| crystal | case | theory | remark | quadrupole coupling C_Q of ⁷¹Ga [MHz] |
|---|---|---|---|---|
| low-density non-crystalline InGaZnO4 (mass density 5.53 g/cm³) | Ga atom (bonded to 4 O; 3.76 Å from the defect) at an O vacancy (charge 0; the missing O was bonded to 1 In, 1 Ga and 1 Zn; nearest metals Ga at 1.5 Å, Zn at 1.7 Å, In at 2.1 Å, Ga at 2.8 Å and Ga at 3.3 Å) | LAK on r2SCAN geometries | such values missed their lab check; a learned potential made the glass | 13.7 |